Calculated properties

Formula  Space group  System  Functional  Remark  Result
orthorhombic Sc2B3C  Imm2  (011) slab  r2SCAN meta-GGA  -  surface energy σ 2.1 J m-2
tetragonal LiSr2AgTe2F2  P-4m2  -  HSE06 hybrid DFT  -  calculated smallest direct gap 2.80 eV; calculated E_gap with SO coupling 2.56 eV; mass per unit volume 5.37 g/cm³; E_hull (compound itself excluded from the hull) 18 meV/atom
monoclinic La4Ga3IrO12  P21/c  -  the study of doping limits (r²SCAN, against HSE06's band edges)  -  p-type dopability limit above the valence band edge -0.28 eV; n-type dopability limit below the conduction-band minimum (CBM) 2.78 eV
CsInO2  R-3m  -  r2SCAN meta-GGA  -  mass per unit volume 6.83 g/cm³; E_hull (compound itself excluded from the hull) 47 meV/atom; cohesion energy 3.81 eV atom⁻¹
monoclinic yttrium oxysulfate (Y2O2(SO4))  C2/c  -  r²SCAN+rVV10  -  mass per unit volume 4.85 g/cm³; E_hull (compound itself excluded from the hull) -79 meV/atom; cohesion energy 6.23 eV atom⁻¹
monoclinic Ca2HfTiO6  P21/c  -  r2SCAN meta-GGA  -  E_form -3.5 eV atom⁻¹
monoclinic Ti7O13  C2/m  -  r2SCAN meta-GGA  the magnetic order is undecided  maximum local magnetic moment 0.09 μB; spontaneous magnetization 0.00 T; absolute spin polarisation at the Fermi level 8 %; energy of the lowest non-ferromagnetic order relative to the ferromagnetic state 0.0 meV per magnetic atom
Sr6C  Pnma  -  r²SCAN+D3  -  E_form 0.1 eV atom⁻¹